DFT results

PBE gives ordered Sc0.5In0.5N (space group No. 25) a me* of 0.29 m0.

MACE-MPA-0 (machine-learned potential) gives ordered PbHf0.5Ti0.5O3 (space group No. 25) (remark: without LO-TO splitting) a top zone-centre optical mode of 690 cm^-1.

r²SCAN gives BaCsI3 (space group No. 62) a hole effective mass mh* harmonically averaged over directions of 1.173 m0.

PBE gives HgCd5Te6 (space group No. 12) (at 2 GPa) (remark: doubtful) a mean density of states in a window of roughly ±0.4 eV centred on EF of 0.262 states/eV per atom.

r²SCAN predicts that GaCd2CuS4 (space group No. 121) has a Debye temperature from elastic wave velocities of 274.2 K.

r2SCAN+D3(BJ) predicts that ordered Cs0.5K0.5GeBr3 (space group No. 6) (-3% uniaxial deformation along [100]) has an elastic strain energy of 2.305 meV per atom and a σ (uniaxial, tension positive) of -0.694 GPa.

PBEsol predicts that Gd2O2Se (space group No. 164) (+1.5% axial strain along [0001] at fixed cross-section) has a net magnetization of 2.80 μ_B/atom.

PBEsol gives HgSiO3 (space group No. 12) (at 2 GPa) a computed energy band gap of 0.41 eV.

PET-OMat-S (machine-learned potential) gives ScGa3C3 (space group P63/mmc) a volume per atom of 12.3 Å3/atom.

rVV10 gives ordered W0.25Mo0.75Se0.25Te1.75 (space group No. 156) (ε_biax = -0.75% in the (0001) plane) a me* of 0.57 m0.

PBE gives Pb3Zr2TiO9 (space group Cm) (+0.75% uniaxial strain along [001]) a volume per atom of 14.3 Å3/atom.

r²SCAN predicts that TiNb3Ta2C6 (space group No. 6) (-1.2% uniaxial deformation along [010]) has a cell parameter a of 5.465 Å, a b lattice parameter of 3.114 Å, a unit-cell parameter c of 7.739 Å, a theoretical density of 9.591 g cm⁻³, a mean NN distance of 2.206 Å and a shortest Ta nearest-neighbour distance of 2.205 Å.

PBE predicts that TiRuSr2O6 (space group No. 87) (remark: doubtful: it includes the strain energy of another functional's geometry) has a ΔHf of -2.48 eV/atom.

LDA predicts that Li2Pb (space group Fd-3m) has a ΔHf of -0.19 eV/atom.

PBE gives ordered Sn0.5Ge0.5Pb7 (space group No. 115) (remark: doubtful) a mean density of states in a window of roughly ±0.4 eV centred on EF of 0.368 states/eV per atom.

HSE06 predicts that TlAlCl4 (space group I4/mcm) has a computed energy band gap of 4.80 eV.